Calculated properties

ZrCp(NMe2)3 adsorbed on bare TiN(100), coverage 0.86 per nm², intact by rev-vdW-DF2 -> shortest adsorbate–surface Zr–N distance 2.40 Å